Calculations on the band of the antisymmetric N-C stretch of CH3 bonded to N (mixed with the skeletal bend at Ga bonded to N and three O; one mode per cell) at the reacting site after the step SiMe3(NMe2) → SiMe3* + NMe2* on clean (010) surface of the β polymorph of Ga$_2$O$_3$ (A$_{cell}$ = 1.4 nm²) with rev-vdW-DF2 (remark: not checked against measurements; the product may have lower forms) yield an absolute IR intensity A per cell (E-field perpendicular to the surface) of 0.1 km/mol.
With PBEsol ΔSCF on r2SCAN+rVV10 geometries, we obtain for a Ti atom (in C6H18N3Ti; bonded to 3 N, and to O of the surface) of the adsorbed product of the step O-H* + Ti(NMe2)4 → O-Ti(NMe2)3* + HNMe2 on hydroxylated bixbyite In2O3(111), with 3.4 bridging OH per nm² (coverage 0.56 per nm²) (remark: not checked against measurements; the product may have lower forms; less sure for a transition metal in a compound) a core-level Ti 2p3/2 binding-energy shift (relative to Ti bonded to 4 N in gaseous Ti(NMe2)4) of -0.11 eV.